Computed values

With PBEsol, we obtain for NaCl-type tin arsenide a cell volume per atom of 23.3 Å^3/atom.